r²SCAN gives ScPuSe$_2$ (space group No. 166) a n(Sc 3d) per atom summed over filled states of 1.9, an occupied Sc 3d band center relative to the Fermi level of -3.30 eV, a n(Pu 6d) per atom summed over filled states of 2.2, a n(Pu 5f) per atom summed over filled states of 5.6, an occupied Pu 5f band center relative to the Fermi level of -1.01 eV and a n(Se 4p) per atom summed over filled states of 4.5.
r²SCAN predicts that TaWMo (space group No. 42) has a n(Ta 5d) per atom summed over filled states of 4.0, an occupied Ta 5d band center relative to the Fermi level of -2.14 eV, a n(W 5d) per atom summed over filled states of 4.9, an occupied W 5d band center relative to the Fermi level of -2.60 eV, a n(Mo 4d) per atom summed over filled states of 5.2 and an occupied Mo 4d band center relative to the Fermi level of -2.49 eV.